DFT results

| crystal | space group | system | functional | result |
|---|---|---|---|---|
| IrPt₆Pd | No. 123 | neutral Ir vacancy (V_Ir), 32 atoms per supercell | GAM | density of electronic states g(E) within roughly 0.4 eV on either side of the Fermi level 1.519 states/eV per atom |
| Ti₃IrO | No. 140 | neutral O vacancy (V_O), 30 atoms per supercell | optPBE-vdW | density of electronic states g(E) within roughly 0.4 eV on either side of the Fermi level 0.885 states/eV per atom |
| Pt₂Al | No. 62 | - | HSE06 | density of electronic states g(E) within roughly 0.4 eV on either side of the Fermi level 0.279 states/eV per atom |
| BaPd₅Au₇ | No. 44 | Pt incorporated on the Pd sublattice (Pt_Pd) (next to 7 Au and 3 Pd), dopant: Pt, 20% | PBEsol | density of electronic states g(E) within roughly 0.4 eV on either side of the Fermi level 0.516 states/eV per atom |
| Nb₃GaC₂ | No. 194 | Hf incorporated on the Nb sublattice (Hf_Nb) (3-fold site), 1 in every 24 substituted | LDA | density of electronic states g(E) within roughly 0.4 eV on either side of the Fermi level 0.330 states/eV per atom |
| Ga₂AlN₂As | No. 6 | - | HSE06 | density of electronic states g(E) within roughly 0.4 eV on either side of the Fermi level 0.050 states/eV per atom |
| Sb₂AsS₂ | No. 12 | Al incorporated on the S sublattice (Al_S) (3-fold site), dopant: Al, 5% | HSE06+D3(BJ) | density of electronic states g(E) within roughly 0.4 eV on either side of the Fermi level 0.102 states/eV per atom |
| IrSn | P-3m1 | - | MS-PBEl | density of electronic states g(E) within roughly 0.4 eV on either side of the Fermi level 0.425 states/eV per atom |
| Sn3Ge2 | Cm | neutral Sn vacancy (site 2 of 6), 30-atom cell | vdW-DF-cx | density of electronic states g(E) within roughly 0.4 eV on either side of the Fermi level 0.292 states/eV per atom |
| BaSr₂Cu₃As₃ | No. 155 | - | PBEsol | density of electronic states g(E) within roughly 0.4 eV on either side of the Fermi level 0.256 states/eV per atom; arithmetic mean of the Voigt and Reuss shear moduli 39.62 GPa; aggregate Young's modulus Y (VRH) 98.31 GPa; highest phonon frequency at q = 0 for the cell used in the calculation 228.9 cm^-1; SrCuAs–BaCuAs mixing energy (P-6m2 endmembers as reference) 9.074 meV per atom; Hill-averaged Poisson ratio 0.241 |
| LuB2C | Pbam | - | MS1 | density of electronic states g(E) within roughly 0.4 eV on either side of the Fermi level 0.176 states/eV per atom |
| Zr3C2S | P63/mmc | Si substituting for C, 1 in 16 | HISS | density of electronic states g(E) within roughly 0.4 eV on either side of the Fermi level 0.173 states/eV per atom |